DFT results

Compound, Space group, System, Method, Remark, Result
CrMn₂Si, Fm3̄m, "(110) surface, slab thickness = 9.8 Å", r²SCAN, doubtful, magnetization M 0.5 μB per atom
ordered Ba₀.₅Sr₁.₅CuO₃, C2, -, DFT-LDA, doubtful: it includes the strain energy of another functional's geometry, mixing enthalpy with respect to Immm Ba₂CuO₃ and Immm Sr₂CuO₃ 20.78 meV per atom
ordered CuAlSe₁.₅Te₀.₅, C2, "silver incorporated on the copper sublattice (AgCu), 25% Ag-doped", r2SCAN+rVV10, -, calculated max. energy gap near E_F 1.331 eV; calculated occupied-unoccupied gap 1.331 eV
Ga5AlN6, C222, "neutral N vacancy (next to 4 Ga), 24-atom cell", HSE, -, calculated max. energy gap near E_F 2.382 eV; calculated occupied-unoccupied gap 0.000 eV
TaAu₂Cu, -, "film with its surfaces parallel to the (110) planes, thickness of about 8 Å, with substitution of the outermost Au by Ag", r²SCAN, -, density of states N(E) averaged over approximately E_F ± 0.2 eV 0.682 states/eV per atom
HfNb₃In₂, P1, -, MACE-MPA-0 (machine-learned potential), -, B_0 125 GPa
Co2PtPdSi2, P4mm, -, r²SCAN, -, E_form -0.5 eV atom⁻¹
Mo3VS6Se2, Imm2, "As substituting for Se, 1 in 4", r2SCAN+D3(BJ), -, substitution energy 1.6 eV
Ba₈S₇O, P3̄m1, -, HSE, -, mixing enthalpy with respect to P63/mmc BaO and P63/mmc BaS 56.94 meV per atom
ScV₄Al₈, I4/mmm, "neutral missing vanadium atom (Va(V)), 26-atom simulation cell, with respect to the elemental phases", r²SCAN, -, E_f 2.1 eV
HfTi₂SiO₈, Cmmm, -, PBEsol0, -, onset of the high-absorption region (α ≥ 10/μm) 5.092 eV; 589 nm reflectivity 13.62 %; RI at 589 nm 2.170; optical constant k at λ = 589 nm 0.000; RI at 193 nm 2.232; optical constant k at λ = 193 nm 1.371
Pd5InSe, P4/mmm, "Br substituting for Se, 1 in 4", r2SCAN+SOC, doubtful: it includes the strain energy of another functional's geometry, substitution energy 1.5 eV
Ti2PtCuAl2, P-6m2, "Hf substituting for Ti, 1 in 16", MACE-MPA-0 (machine-learned potential), -, substitution energy -0.1 eV
Hg3SeTe2, Imm2, "(010) surface, 20.3 Å film", r²SCAN, -, ionisation energy 5.1 eV
Ca₂HfThBr₁₂, Pmm2, -, rVV10, -, mean atomic volume 29 Å^3/atom
HfMn₄As₂, P4₂/mnm, "(001) surface, slab thickness = 9.4 Å", GGA-PBEsol, doubtful, surface energy 2.3 J/m^2